Calculated properties

1. CCO* → CO* + C* on O-precovered Mo(321) (18.9 O/nm²), A = 1.11 nm²: harmonic transition-state theory on rev-vdW-DF2 (remark: this method missed its lab check on clean surfaces' barriers; the surface itself rearranges; the layer rearranges into a higher form than its reference, and a lower one may exist; an adsorbed state may be short-lived; the layer has a lower arrangement that the search missed; counts from the reactant's rearranged layer; may include a further rebuilding of the surface) log10(k_rev/s⁻¹) at 300 °C, per site at unit coverages -20.6
2. HCOOH* → HCOO* + H* on Rh(111) precovered with 9.9 F/nm², A = 1.01 nm²: RPBE//rev-vdW-DF2 (remark: not checked against measurements) ΔE of reaction with adsorbates at infinite separation 0.80 eV
3. gas-phase dissociation La(OEt)3⁺ → La(OEt)2 + OEt⁺ (rearranged): ωB97M-V//ωB97X-D3(BJ) (remark: not checked against measurements) dissociation energy D_0 2.84 eV
4. Ir(acac)3(ads) on Ir(111) at a precoverage of 15.5 Zn nm⁻², 1.61 nm² cell, acac: acetylacetonate: rev-vdW-DF2 longest C-C bond length in the adsorbate 1.51 Å, Ir–O bond length in the adsorbate 2.01 Å, maximum C-O bond length within the adsorbate 1.29 Å
5. diamond cubic elemental silicon, complex formed by boron at a substitutional site and gallium at a substitutional site, net spin moment: 1 μB for charge -1, 0 μB for charge -2: HISS (remark: the pair isn't bound at some charges) generalised configuration coordinate offset ΔQ between the -1 and -2 charge states 1.83 amu^½ Å, maximum atomic displacement between charge states -1 and -2 0.18 Å
6. I-transfer step Al(CH3CH(CH2)CH3)3* + CuI* → Al(CH3CH(CH2)CH3)3I* + Cu* on Al/Cu-terminated η2-CuAl(001) (b < c < a axis setting): harmonic transition-state theory on r2SCAN+rVV10//rev-vdW-DF2 (remark: the same calculation in rev-vdW-DF2 missed its lab check on barriers; a pose with a barely broken bond is lower; only an estimate, as no saddle converged) lg(kf/s⁻¹) at 200 °C, site-normalised, unit coverages 3.9, lg(kf/s⁻¹) at 300 °C, site-normalised, unit coverages 5.6, lg(kf/s⁻¹) at 400 °C, site-normalised, unit coverages 6.6
7. InGaZnO4 (amorphous, 6.9 surface OH per nm²), surface Ga atom (bonded to 4 O, and to N of the adsorbate; 0.9 Å below the adsorbate-free surface's top heavy atom) beside the adsorbed product of the step O-W(NtBu)2(NMe2)* + H2O → O-W(NtBu)2(OH)* + HNMe2 (earlier: W(NtBu)2(NMe2)2 binds at O-H and loses NMe2 as HNMe2), θ = 0.86 nm⁻²: HSE06 ΔSCF on r2SCAN+rVV10 geometries (remark: its lab check passed, but had no case like this; one small patch, and a learned potential made the glass; the surface is metastable, as it has a lower form; the product may have lower forms) ΔEB(Ga 2p3/2) relative to the substrate line 0.08 eV
8. m-zirconium oxide, technetium substituting for zirconium, charge 0, spin 3/2, about C1 symmetry, nucleus: O with 1 Tc at 2.12 Å and 3 Zr at 2.16 to 2.29 Å, 2.12 Å from the atom with the most spin: PBEsol on HSE06 geometries Fermi contact hyperfine coupling a_iso of ¹⁷O -2.74 MHz, ¹⁷O dipolar hyperfine coupling T (A∥ = a_iso + 2T) 1.89 MHz, ¹⁷O NQCC -1.85 MHz, Voronoi spin population of the atom 0.071 electrons